According to HSE06 hybrid DFT, CoRh3As4P4 [P1] has an average distance between Co and its 7 nearest neighbours of 2.382 angstrom. At the HSE06 hybrid DFT level, CoIr3Sb4P4 [P1] shows an average distance between Co and its 7 nearest neighbours of 2.472 angstrom.